{"formula": "IrCd7In16Ge8As32", "sg": "Fmm2", "xc": "r2SCAN+rVV10", "volume per atom [Å³/atom]": 26}
{"formula": "PdCrW2O8", "sg": "Cmmm", "xc": "r2SCAN meta-GGA", "volume per atom [Å³/atom]": 11}
{"formula": "BaAs2O6", "sg": "C2/c", "xc": "HSE06 hybrid DFT", "volume per atom [Å³/atom]": 14}
{"formula": "ScGaO3", "sg": "C2/m", "xc": "r2SCAN meta-GGA", "volume per atom [Å³/atom]": 12}
{"formula": "Ag12HgS6", "sg": "R-3", "xc": "r2SCAN+rVV10", "volume per atom [Å³/atom]": 20}
{"formula": "Ti63Fe", "sg": "Fmm2", "xc": "DFT (PBEsol)", "volume per atom [Å³/atom]": 17}
{"formula": "Cr3Al2C", "sg": "P4_132", "case": "spin-unpolarized", "xc": "r2SCAN meta-GGA", "volume per atom [Å³/atom]": 11}
{"formula": "ThTaC2", "sg": "R-3m", "xc": "r2SCAN meta-GGA", "volume per atom [Å³/atom]": 14}